DFT results

formula & system & functional & remark & most stable charge state from the VBM to the CBM of 4H-SiC [e] \\
\hline
Si dangling bond (backed by two C and one N) with added H near the interface of nitrided SiO2 on 4H-SiC(11-20) & 0.7 Å into the 4H-SiC from interface 1 & r2SCAN & one site in one model; shallow levels aren't counted; a lower structure may be missing & 0.00 \\